Simulation summary

Formula & Space group & System & Theory & Remark & Result \\
\hline
Ni6 supported on trimethylsilylated α-cristobalite SiO2(101) with OSiMe3 and OH surface densities of 2.4 and 2.4 nm⁻², respectively & - & adsorption only, no surface reaction & rev-vdW-DF2 & the same calculation in r2SCAN+rVV10 missed its lab check; may include a change of the surface itself; an atom lies within the surface; rests on an intact structure that is metastable against reacting with the surface; the flat form may be barely stable, or a saddle; the flat form isn't level & relative energy of the upright or heaped isomer with respect to the flat-lying isomer -1.11 eV \\
MgAl2O4 spinel & No. 227 & substitutional P impurity at the Mg site & r2SCAN with HSE06 band edges & the host's gap may be too narrow & trap level Et − Ev (1+/0) 5.10 eV; trap depth Ec − Et (1+/0) 2.08 eV; trap level Et − Ev (0/1-) 5.69 eV; trap depth Ec − Et (0/1-) 1.49 eV \\
bixbyite In2O3 & - & substitutional Co impurity at the In site, charge -1, spin 3/2, on the In site with 6 O at a mean 2.19 Å, about C2 symmetry, nucleus: Co with 6 O at 2.09 to 2.24 Å, part of the defect and with the most spin & PBEsol on HSE06 geometries & - & integrated spin magnetization in the atom's Voronoi volume 2.667 electrons \\
zinc-blende GaP & F-43m & Cr on Ga's site, in its lowest form at each charge & DD-r2SCAN & not checked against measurements & P_min (q = 0), lowest principal value of the elastic dipole tensor Pij (P > 0 for expansion) -2.1 eV; middle principal value of the elastic dipole tensor Pij at q = 0 (positive = expands the crystal) -1.7 eV; elastic dipole tensor, max. principal value (q = 0, > 0 for expansion) 4.9 eV \\
Ti2CN & No. 141 & Cl trapped at a vacancy of C & r2SCAN+rVV10 on rescaled r2SCAN geometries & not checked against measurements; the lowest interstitial has a host atom off its site, which may take a high barrier to reach; in the undisturbed crystal it would dissolve less, bind to vacancies much more strongly and perhaps move faster; the small cell strains the interstitial, raising its energy; the lone vacancy reconstructs, with one N atom moved from its own site to a site of C & log10 of the vacancy concentration per host atom required to trap 50% of the Cl at 100 °C -83.9; log10 of the vacancy concentration per host atom required to trap 50% of the Cl at 400 °C -46.3; log10 of the vacancy concentration per host atom required to trap 50% of the Cl at 800 °C -28.9 \\
Ni(CO)4 adsorbed on Si-terminated NiSi2(111) precovered with 5.2 I per nm² & - & periodic surface cell of 1.15 square nanometres & optB88-vdW//rev-vdW-DF2 & the same calculation in rev-vdW-DF2 missed its lab check on clean surfaces & adsorption energy E_ads (negative = bound) -0.50 eV; change in adsorption energy relative to the clean surface (positive = weaker binding) -0.01 eV \\
reactant complex (RC) for the ligand-exchange reaction HfH3F + AlH3 → HfH4 + AlH2F in the gas phase & - & 2S+1 = 1 & ωB97M-V//ωB97X-D3(BJ) & not checked against measurements & enthalpy relative to the separated reactants at 298 K -164.5 kJ/mol \\
wurtzite GaN & - & Fe-Ca pair (Fe_Ga–Ca_Ga), charge +1, spin 5/2, about Cs symmetry, nucleus: Fe with 4 N at 1.83 to 1.94 Å, part of the defect and with the most spin & PBEsol on HSE06 geometries & the ground state is unsure; not a gapped ground state in this method & integrated spin magnetization in the atom's Voronoi volume 3.117 electrons \\
pristine Ir(111) & - & surface Ir atom (bonded to 9 Ir, and to C and Co of the adsorbate; 0.1 Å above the adsorbate-free surface's top heavy atom) beside the adsorbed product of the step CCTBA → CO* + C11H10Co2O5* (CCTBA dissociates at its Co-C bond), adsorption density 0.98 nm⁻² & r2SCAN on r2SCAN+rVV10 geometries & the product may have lower forms & Bader effective charge of iridium in the ground state -0.05 e; Bader charge of Ir with the core hole (hole charge included) -0.19 e \\
gaseous PO2Cl & - & name: chlorodioxophosphorus & binary-encounter-Bethe (BEB) theory on G0W0 levels//ωB97X-D3(BJ) & this method missed its lab check & maximum total EI cross section 8.38 Å² \\
Σ73 (11 -3 4)[11-2] symmetric tilt grain boundary in bcc Ta & - & - & r2SCAN + Landauer transport & this method missed its lab check; may include another fault beside the boundary; a lower structure may exist; may depend on the cell's size & Sharvin-corrected specific resistance 0.955 fΩ m²; average reflection probability R 62.5 %; Landauer conductance per unit area 0.6545 ×10¹⁵ S/m² \\
C54-TiSi2(111) surface step Ti(CH3)Cl3(a) → Ti(CH2)Cl3(a) + H(a) (Si-terminated, 8.8 CH3/nm² preadsorbed) & - & periodic surface cell of 1.36 square nanometres & harmonic transition-state theory on RPBE//rev-vdW-DF2 & the surface itself rearranges; an adsorbed state may be short-lived; it may split as it lands; the layer rearranges into a higher form than its reference, and a lower one may exist; may include a further rebuilding of the surface; may be too fast, as any rise to the separated fragments isn't counted; the reactant is unbound in this method, so this means little & lg(k_fwd/s⁻¹) at 200 °C -29.3; lg(k_fwd/s⁻¹) at 300 °C -22.4; lg(k_fwd/s⁻¹) at 400 °C -17.5 \\
amorphous SiO2 on amorphous InGaZnO4 & - & interstitial O (charge -2; 4.4 Å into the amorphous InGaZnO4 from the interface; nearest its centre are O at 0.0 Å, Ga at 1.9 Å and Ga at 1.9 Å) in a stack & PBEsol on HSE06 geometries & atoms' shifts narrowly missed their lab check; one small model of the interface; atoms move off their sites & defect-induced O 1s BE shift without final-state effects (one atom 2.6 Å from the defect center, maximum signed value of the 3 site types there) -0.55 eV; defect-induced O 1s core-level binding energy shift (initial-state approximation, mean of 3 atoms at 2.7 Å from the defect centre) -0.47 eV; In 3d ΔBE due to the defect (initial state, single atom, r = 3.1 Å from the defect centre) -0.71 eV; O 1s ΔBE due to the defect (initial state, single atom, r = 3.2 Å from the defect centre) -0.49 eV; defect-induced O 1s BE shift without final-state effects (one atom 3.4 Å from the defect center, 3rd highest signed value of the 3 site types there) -0.84 eV; change in O 1s binding energy on introducing the defect (initial-state model, single-atom value, 2nd highest among 3 kinds of site 3.4 Å from the defect centre) -0.31 eV \\
Mo5Si3 thermal ALD with alternating MoCl5 and SiH3N(CH3)2 pulses, MoCl5 first, on Si-terminated Mo5Si3(110) & - & doses: 10 Pa for 2 s then 100 Pa for 10 s, with 5 s purges & a mean-field microkinetic model on rev-vdW-DF2 (worse than guessing on published processes) & this model missed its lab check; some by-products' volatility is assumed; saturation is unsure, as dense layers rebuild the surface; no growth of Mo5Si3, with solid C favoured; that may be false, as this functional puts deposition too far uphill; the amount may depend on the film's assumed reach & net growth per cycle of molybdenum at a deposition temperature of 300 °C 0.00 atoms/nm²; net growth per cycle of silicon at a deposition temperature of 300 °C 0.00 atoms/nm²; net growth per cycle of molybdenum at a deposition temperature of 400 °C 0.00 atoms/nm²; net growth per cycle of silicon at a deposition temperature of 400 °C 0.00 atoms/nm² \\
Ti2AlN & No. 194 & C in an interstitial position, most stable site, C replaces N and kicks it off its lattice site, C bonded to 6 Ti, displaced N off-lattice & r2SCAN meta-GGA & - & lowest of the three local vibrational mode energies of C (host atoms fixed) 68 meV; second-lowest of the three local vibrational mode energies of C (host atoms fixed) 81 meV; ħω_max of the three C modes (fixed host) 84 meV \\
GaP (F-43m) with Si on 1.56% of the P sites (3.9×10²⁰ cm⁻³) & - & periodic array of neutral dopants, at the undoped r2SCAN lattice, no spin-orbit coupling & r2SCAN meta-GGA & the same calculation in HSE06 missed its lab check & hole optical mass 0.479 m_e; bare plasma energy 1.05 eV \\
W & No. 229 & randomly placed Rh atoms on W sites, 3.0 for every 100 atomic sites of the perfect crystal & LDA on PBEsol geometries & - & Fermi-level DOS per atom 0.59 states/(eV atom) \\
amorphous indium gallium oxide with an atomic In:Ga ratio of 3:1 & - & In atom (bonded to 7 O; to 6 O without the defect; 3.79 Å from the defect) at an O vacancy holding one H (charge -1; as H on metal; the missing O was bonded to 2 In and 2 Ga; nearest metals Ga at 1.8 Å, In at 2.3 Å, In at 2.6 Å, Ga at 3.4 Å and Ga at 3.5 Å) & HSE06 on r2SCAN geometries & such values missed their lab check, which had only other elements; a learned potential made the glass; the structure isn't a minimum in HSE06; it may ionize in a larger cell; metals trap two of the electrons, and in HSE06 such forms are almost never as stable as charge +1; includes a lasting rearrangement of the glass & ¹¹⁵In nuclear quadrupole coupling constant (C_Q) -317 MHz \\
substitutional Ti on the S site in freestanding 1T-HfS2 monolayer & - & - & rev-vdW-DF2 & a further charge may be stable & stable defect charge q (EF = midgap) 1 e \\
SiH2I adsorbed on Si-terminated TaSi2(10-12) precovered with 7.9 Br per nm² & - & periodic surface cell of 1.53 square nanometres & RPBE//rev-vdW-DF2 & the same calculation in rev-vdW-DF2 missed its lab check on clean surfaces; the surface itself rearranges; the layer rearranges into a higher form than its reference, and a lower one may exist; an adsorbed state may be short-lived; the layer has a lower arrangement that the search missed; may include a further rebuilding of the surface & formation energy relative to SiH4(g), HI(g) and H2(g) 0.56 eV; change in adsorption energy relative to the clean surface (positive = weaker binding) 1.53 eV \\
amorphous Ga-Zn oxide (Ga:Zn = 1:5) & - & O atom (neighbours Zn at 1.94 Å (which has 4 O), Zn at 1.96 Å (3 O), Zn at 1.99 Å (4 O), Zn at 1.99 Å (4 O); 2.91 Å from the defect) at an O vacancy holding one H (charge 0; as H on metal; the missing O was bonded to 4 Zn; nearest metals Zn at 2.0 Å, Zn at 2.0 Å, Zn at 2.1 Å, Zn at 2.3 Å and Zn at 3.5 Å) & HSE06 on r2SCAN geometries & not checked against measurements; a learned potential made the glass; it may ionize in a larger cell; this form is never the stable one in HSE06 & A_iso(¹⁷O) -55.5 MHz; smallest-magnitude principal value of the ¹⁷O hyperfine tensor -49.4 MHz; principal value of A(¹⁷O) with the second-largest magnitude -49.7 MHz; ¹⁷O hyperfine principal value (largest in magnitude) -67.4 MHz \\
wurtzite AlN & - & Sc-S pair (Sc_Al–S_N), charge 0, spin 1/2, about Cs symmetry, nucleus: N with 4 Al at 1.87 to 1.91 Å, 5.34 Å from the atom with the most spin & HSE06 hybrid DFT & rough, as it's sensitive to the k-mesh & ¹⁴N Fermi contact hyperfine constant 3.67 MHz; dipolar hyperfine coupling T of ¹⁴N (A∥ = A_iso + 2T) 0.16 MHz \\
HfF3···SiCl3F product complex formed by gas-phase abstraction from HfF4 by SiCl3 & - & calculated as a doublet & ωB97X-D3(BJ) & - & r(Hf–F) of the scissile bond 2.35 angstrom; Mayer bond order of the reaction's scissile Hf–F bond 0.22; silicon–fluorine distance for the bond that the reaction forms 1.67 angstrom; Mayer bond order (MBO) of the Si–F bond created during the reaction 0.89 \\
near-interface H_i at the GaN(0001)/pseudomorphic Al0.5Ga0.5N interface & - & depth 2.7 Å in GaN from interface 1 between Ga-face (0001) GaN and Al0.5Ga0.5N, coordinated by 1 N at q = +1, by 3 Ga at q = -1 & TASK & one site in one model; its depth differs with its charge; the same calculation in HSE06 missed its lab check & E(+1/-1) − EV, with EV of GaN 2.47 eV \\